First-principles data

## Ru3IrO8 (space group Cmmm), +2% biaxial strain in the (010) plane
LAK results
computed band gap: 0.0 eV